CuInC2O6 [R-3], at 4.5 GPa by HSE06 -> calculated smallest direct gap 2.140 eV
ZrPtSe2Te2, sheet, +1.5% biaxial strain in its plane by revTPSS (remark: doubtful) -> ionization potential 4.99 eV